Calculated properties

When La on Hf's site next to La on Zr's site in HfZrO4 (Pc) (polar orthorhombic phase, Hf and Zr in alternate (001) planes, charge -1, spin 1/2, about C1 symmetry, nucleus: O with 2 Hf at 2.14 to 2.21 Å, 1 O at 2.26 Å and 1 Zr at 2.26 Å, with the most spin) is calculated with PBEsol on HSE06 geometries (remark: this charge is never the stable one; the defect's images may have set the spin's place), the a_iso(¹⁷O) is -35.3 MHz, the axial component of the ¹⁷O hyperfine tensor, (A∥ − A_iso)/2 is -71.1 MHz, the ¹⁷O C_Q is -6.25 MHz and the N↑ − N↓ in the atom's Voronoi cell is 0.458 electrons.

We ran r²SCAN on an In atom (bonded to 5 O; 3.33 Å from the defect) at an O vacancy (charge 0; the missing O was bonded to 1 In and 2 Ga; nearest metals In at 1.3 Å, Ga at 1.8 Å, Ga at 2.4 Å, In at 3.3 Å and Zn at 3.5 Å) in amorphous In-Ga-Zn oxide (In:Ga:Zn = 2:3:1) (remark: such values missed their lab check, which had only other elements; a learned potential made the glass; the sign means little, as η is near 1) and found that its C_Q(¹¹⁵In) is 190 MHz and its EFG tensor asymmetry is 0.93.

We ran LDA on wurtzite-type Al₀.₇₅Sc₀.₂₅N containing O at 6.25% of anion sites and charge-balancing cation vacancies at 2.08% of cation sites ((0001) epitaxial film, biaxial strain of -1%, alloy modelled by one Al₃₅Sc₁₂N₄₅O₃ SQS, spatially uniform P reversal passing through hexagonal BN-like layers) (remark: the same calculation in r2SCAN+rVV10 missed its lab check; real films switch at far lower fields) and found that its E_c (intrinsic, max. path slope, forward) is 29.8 MV/cm and its intrinsic coercive field from the maximum slope of the switching path, backward is 28.7 MV/cm.

When an unsupported 0.71-nm-thick nanosheet with (001) faces, made of titanium disilicide (Cmcm) (number of atomic layers: 4, T: 300 K, transport axis: [11̄0]) is calculated with r²SCAN (remark: not checked against measurements), the ballistic Landauer conductance per width is 5.23 G₀/nm, the Sharvin conductance per unit area is 0.569 ×10¹⁵ S/m², the bulk-normalized ballistic conductance per area is 2.39 and the conductivity relative to bulk at the same constant relaxation time is 3.11.

When the aqueous-phase attack of the OH⁻ ion that cleaves the Si–N bond of Si(NH₂)₃-NH₂ (a cluster representing silicon nitride) (4 extra explicit H2O, [etchant] = 1 M, associative pathway) is calculated with PBE0-D3(BJ)/SMD//B3LYP-D4 (remark: this method missed its lab check; in ωB97M-V/SMD it lies below a neighboring minimum, so is no barrier from that side), the ΔG of TS2 vs. separated reactants (H transfer, 25 °C) is 30.8 kJ mol⁻¹.

We ran HSE06 on r2SCAN geometries on an H atom (neighbours Ga at 1.54 Å (which has 3 O); nearest O at 2.24 and 2.56 Å) at interstitial H (charge -1; as H on metal; nearest metals Ga at 1.5 Å, Zn at 2.8 Å, Zn at 2.9 Å, Ga at 3.1 Å and Ga at 3.2 Å) in amorphous gallium-zinc oxide (1:1 Ga:Zn) (remark: such values missed their lab check, which had only other elements; a learned potential made the glass; usually not the lowest form at this charge) and found that its electric quadrupole coupling constant C_Q of the ²H nucleus is 0.074 MHz and its EFG tensor asymmetry is 0.05.

When F diffusion along the W(110)/N-terminated TiN(111) coincidence interface (domain-matched at 14:13 surface unit cells, 0.8° twist, TiN carrying strains of 0.8% and -2.2%) is calculated with RPBE (remark: the same calculation in r2SCAN missed its lab check; an idealized interface; metastable, as the host can rebuild around the defect), the segregation energy referenced to the solute's lowest-energy site in bulk W (negative values favor segregation) is -3.53 eV.

When Au diffusion by exchange with a vacancy in niobium diboride (P6/mmm) (on the Nb sublattice, in a pair with one Nb vacancy) is calculated with RPBE on r2SCAN geometries (remark: not checked against measurements), the solute–vacancy binding enthalpy at 0 K (positive when the pair is bound) is 0.88 eV.